Task: estimate the r2SCAN+U+V (U and V by linear response) result for rhombohedral LiV₂F₆ [R3, rhombohedral] (element: V).
Answer: maximum local magnetic moment (r2SCAN+U+V) 2.28 μ_B

Q: What does r2SCAN+U+V (U and V by linear response) give for trigonal TlMn₂ScSe₄ [P3̄m1, trigonal] (element: Mn)?
A: The maximum local magnetic moment (r2SCAN+U+V) is 4.46 μ_B.

Q: What does r2SCAN+U+V (U and V by linear response) give for orthorhombic AgNiF₃ [Cmcm, orthorhombic] (element: Ni)?
A: The maximum local magnetic moment (r2SCAN+U+V) is 1.77 μ_B.

Task: estimate the r2SCAN+U+V (U and V by linear response) result for monoclinic Cu₂Ni₂MnF₁₀ [P2₁/c, monoclinic] (element: Cu).
Answer: maximum local magnetic moment (r2SCAN+U+V) 4.19 μ_B

Q: What does r2SCAN+U+V (U and V by linear response) give for trigonal MnNbI₆ [P312, trigonal] (element: Nb)?
A: The maximum local magnetic moment (r2SCAN+U+V) is 4.68 μ_B.

Q: What does r2SCAN+U+V (U and V by linear response) give for monoclinic CoWCl₅ [C2/m, monoclinic] (element: W)?
A: The maximum local magnetic moment (r2SCAN+U+V) is 2.71 μ_B.

Q: What does r2SCAN+U+V (U and V by linear response) give for NiMnI2 [P3m1] (element: Mn)?
A: The maximum local magnetic moment (r2SCAN+U+V) is 4.37 μ_B.

Task: estimate the r2SCAN+U+V (U and V by linear response) result for corundum-type cobalt(III) oxide (element: Co).
Answer: maximum local magnetic moment (r2SCAN+U+V) 0.00 μ_B

Task: estimate the r2SCAN+U+V (U and V by linear response) result for monoclinic K₂Mn₃S₄ [P2/c, monoclinic] (element: Mn).
Answer: maximum local magnetic moment (r2SCAN+U+V) 4.34 μ_B

Task: estimate the r2SCAN+U+V (U and V by linear response) result for triclinic PdCrF₆ [P1̄, triclinic] (element: Cr).
Answer: maximum local magnetic moment (r2SCAN+U+V) 2.38 μ_B

Task: estimate the r2SCAN+U+V (U and V by linear response) result for KVO2 [Pna21] (element: V).
Answer: maximum local magnetic moment (r2SCAN+U+V) 1.50 μ_B

Task: estimate the r2SCAN+U+V (U and V by linear response) result for trigonal Mn₄NBr₅ [P3̄m1, trigonal] (element: Mn).
Answer: maximum local magnetic moment (r2SCAN+U+V) 4.58 μ_B

Q: What does r2SCAN+U+V (U and V by linear response) give for orthorhombic NiMnCl₄ [P2₁2₁2, orthorhombic] (element: Ni)?
A: The maximum local magnetic moment (r2SCAN+U+V) is 4.53 μ_B.